Computed values

At the r2SCAN+rVV10 level, a surface O atom (bonded to 3 Hf, and to Mo of the adsorbate; 0.6 Å below the adsorbate-free surface's top heavy atom) beside the adsorbed product of the step MoF6 → MoF5* + F* on clean monoclinic HfO2(-111) surface (coverage 0.76 per nm²) (remark: the product may have lower forms) shows a smallest bond length d(O–Hf) of 2.22 Å, a maximum bond distance r_max(O–Hf) of 2.30 Å and a r(O_surf–Mo_ads) of 2.27 Å.